Computed values

Crystal; Symmetry; Theory; Volume per atom [A^3/atom]
Pb16CuZr12Ti3O48; P1; r2SCAN; 14.0